With Boltzmann equation in r²SCAN+U, we obtain for Gd2ZrO5 (space group P21/c) (temperature: 300) an average phonon linewidth-to-frequency ratio at 300 K from the Boltzmann transport equation with r2SCAN+U of 5.96 % and a wave-like tunneling fraction of the lattice thermal conductivity at 300 K from the Boltzmann transport equation with r2SCAN+U of 35.93 %. Calculations on Fe2WO6 (space group P42/mnm) (temperature: 300) with Boltzmann equation in r²SCAN+U yield an average phonon linewidth-to-frequency ratio at 300 K from the Boltzmann transport equation with r2SCAN+U of 3.43 % and a wave-like tunneling fraction of the lattice thermal conductivity at 300 K from the Boltzmann transport equation with r2SCAN+U of 8.83 %. With Boltzmann equation in r²SCAN+U, we obtain for CaMg$_{14}$FeO$_{16}$ (space group No. 47) an average phonon linewidth-to-frequency ratio at 300 K from the Boltzmann transport equation with r2SCAN+U of 1.07 %. Calculations on ZnCrP$_2$O$_7$ (space group No. 14) (temperature: 300, grain: 50) with Boltzmann equation in r²SCAN+U yield an average phonon linewidth-to-frequency ratio at 300 K from the Boltzmann transport equation with r2SCAN+U of 2.90 % and a wave-like tunneling fraction of the lattice thermal conductivity at 300 K from the Boltzmann transport equation with r2SCAN+U of 27.00 %. With Boltzmann equation in r²SCAN+U, we obtain for Rb2Fe2TiMo6O24 (space group P-1) an average phonon linewidth-to-frequency ratio at 300 K from the Boltzmann transport equation with r2SCAN+U of 8.51 %. Calculations on CCTO (CaCu$_3$Ti$_4$O$_{12}$) with Boltzmann equation in r²SCAN+U yield an average phonon linewidth-to-frequency ratio at 300 K from the Boltzmann transport equation with r2SCAN+U of 2.48 %. Calculations on Mg$_{14}$FeVO$_{16}$ (space group No. 47) with Boltzmann equation in r²SCAN+U yield an average phonon linewidth-to-frequency ratio at 300 K from the Boltzmann transport equation with r2SCAN+U of 1.57 %. Calculations on LaMoO$_3$ (space group No. 62) (temperature: 300) with Boltzmann equation in r²SCAN+U yield an average phonon linewidth-to-frequency ratio at 300 K from the Boltzmann transport equation with r2SCAN+U of 2.20 % and a wave-like tunneling fraction of the lattice thermal conductivity at 300 K from the Boltzmann transport equation with r2SCAN+U of 7.18 %.